First-principles data

compound	space group	system	functional	remark	core-level Ge 2p binding-energy shift (relative to the perfect crystal) [eV]
diamond-cubic Ge	#227	substitutional Ti, at the measured lattice, charge 0, atom: Ge with 3 Ge at 2.45 Å and 1 Ti at 2.52 Å, 2.5 Å from the defect	HSE06 ΔSCF on r2SCAN geometries	such values missed their lab check; one k-point can split like atoms by about 0.3 eV	-0.49